Calculated properties

* Mg2Os4Si5 (No. 72), (011)-oriented surface: DFT-r2SCAN γ_surf 0.95 J m⁻²
* CuNi5S4 (No. 5), (100)-oriented surface, no spin: DFT-PBEsol γ_surf 0.89 J m⁻²
* Ir3In3Ge4 (No. 229), (211)-oriented surface: DFT-r2SCAN γ_surf 1.10 J m⁻²
* zinc-blende InSb (No. 216), (311)-oriented surface: r2SCAN+rVV10 γ_surf 0.64 J m⁻²
* Rb2LiFeF6 (No. 225), (100)-oriented surface: DFT-r2SCAN γ_surf 0.45 J m⁻²
* SnMoO4 (Pnna), (121) surface: DFT-r2SCAN γ_surf 0.27 J m⁻²
* BaSn2S2 (No. 164), (10-11)-oriented surface: r2SCAN+rVV10 (remark: perhaps lowered by a distortion) γ_surf 0.51 J m⁻²
* Ta9Ir8AuGa2Si7 (No. 119), (107)-oriented surface: DFT-r2SCAN (remark: may be polar) γ_surf 2.40 J m⁻²